Calculated properties

GGA-PBEsol gives the (100) surface of NaBGeO4 (I-4) (7.2 Å film) a calculated bandgap of 2.7 eV.

HSEsol predicts that MgSnBi₂ (I4̄2d, tetragonal) has a calculated bandgap of 0.0 eV.

GGA-PBEsol gives the (110) surface of RbTlS (C2/m) (8.4 Å film) a calculated bandgap of 1.3 eV.

GGA-PBEsol gives the (100) face of Sr₂Cu (I4/mmm, tetragonal) (9.5 Å thick) a calculated bandgap of 0.0 eV.

GGA-PBEsol predicts that the (001) face of YNiAu (P2₁/c, monoclinic) (3.4 Å thick) has a calculated bandgap of 0.0 eV.

HSE06+D3(BJ) predicts that 1T-platinum disulphide has a calculated bandgap of 0.6 eV. When PtS2 (P-3m1) is measured, the band gap is 0.95 eV.

sX-LDA gives the (010) face of YAlN₂ (Pna2₁, orthorhombic) (3.5 Å thick) a calculated bandgap of 2.1 eV.

vdW-DF2 predicts that the (112̄0) face of BaCa₂Br₆ (P3̄1m, trigonal) (3.7 Å thick) has a calculated bandgap of 3.6 eV.